First-principles data

With r2SCAN meta-GGA, we obtain for Ba3Si4Te (001) [Pnma, orthorhombic] a surface formation energy of 0.42 J/m².
With r2SCAN meta-GGA, we obtain for HgZr4N3 [R3m, rhombohedral] a V/N of 14.6 Å^3/atom.
Calculations on Sc27GeN24 [P4mm, tetragonal] with r2SCAN meta-GGA yield a mass density of 4.25 g cm⁻³, an energy above the convex hull of competing phases of 48 meV atom⁻¹, an E_coh per atom of 6.39 eV atom⁻¹ and a density of states at the Fermi level of 0.17 per eV per atom.
With r2SCAN meta-GGA, we obtain for Cu4ScSe4 (0001) [P-3m1, trigonal] a work function φ of 5.40 eV.